r²SCAN run on Chevrel phase CaMo₆S₈ finished: Im ε_inter at ħω = 0.5 eV = 13, Im ε_inter at ħω = 0.75 eV = 5.3, Im ε_inter at ħω = 1 eV = 4.0, Im ε_inter at ħω = 1.25 eV = 2.7, Im ε_inter at ħω = 1.5 eV = 1.6, Im ε_inter at ħω = 2 eV = 7.9
r²SCAN run on Cu2AgZn2Al2 (C2/m) finished: Im ε_inter at ħω = 3 eV = 9.4, Im ε_inter at ħω = 5 eV = 5.2